Simulation summary

bare (0001) surface of α-Al2O3, surface Al atom (bonded to 5 O; 1.5 Å below the adsorbate-free surface's top heavy atom; one of 2 alike) beside reacted SiHCl3 (split into Cl2HSi (on Al and O) and Cl (on Al)), surface coverage 0.73 nm⁻²; HSE06 ΔSCF on r²SCAN+rVV10 geometries (remark: its lab check passed, but had no case like this; other products may be lower); aluminum 2p3/2 core-electron binding energy shift (ΔCEBE) from the same level in the substrate: 0.22 eV